Within DFT-HSE06, N_O in amorphous In-Ga-Zn-O (In:Ga:Zn = 3:1:1) (O site, first coordination shell in the undefected structure: 2 Zn (1.91, 1.94 Å) + 1 In (2.10 Å)) (remark: a learned potential made the glass; not checked against measurements, and a related check on crystals missed; a single hole may be bound too weakly; one site in one model; may include the glass's own relaxation; includes a lasting rearrangement of the glass) is found to have a charge-state transition level (+/0) under the CBM of 1.04 eV and a charge-state transition level (+/0) referenced to the VBM of 1.18 eV.
Within HSE06 (relaxed in HSE06), substitutional N at the O site in amorphous Ga2O3 (Ga–O bond distances of 1.82, 1.84 and 1.89 Å at this oxygen site before the defect is introduced) (remark: a learned potential made the glass; not checked against measurements, and a related check on crystals missed; the RPA puts such levels lower in energy; one site in one model) is found to have a charge-state transition level (+/-) under the CBM of 1.23 eV.